compound & space group & case & method & calculated band-gap energy [eV] \\
\hline
H4SnN2F2 & C2/m & - & HSE06+D3(BJ) & 4.82 \\
IrB2 & Pmmn & - & HSE06 & 0.00 \\
BiZn2BaP & F222 & - & r2SCAN & 0.00 \\
ZrYO2 & P4/mmm & - & HISS & 0.00 \\
GaNaGe & P6_3/mmc & - & r²SCAN0 & 1.44 \\
ZnNa2KH5 & Immm & - & PBE0-1/3 & 3.18 \\
SmKSe2 & R-3m & at 1.5 GPa & PBEsol & 0.00 \\
3R-MoS2 & - & - & HISS+SOC & 1.44 \\
AgPt2Ta & P4/mmm & - & r2SCAN & 0.00 \\
AlPdO2 & R-3m & - & PBEsol & 0.00 \\
Al2GaN2P & P2_1 & - & HSE06 & 3.72 \\
GaIn2Zr & I4/mmm & at 0.5 GPa & HSE06 & 0.00 \\
Bi3Ir4SbP4 & P1 & - & HSE06 & 0.69 \\
FeNb3 & Fm-3m & in the Nb3Ru lattice & r2SCAN & 0.00 \\
Pb2NiRhCa & I-4m2 & - & SOGGA & 0.00 \\
SrSn5 & P6/mmm & - & WC & 0.00 \\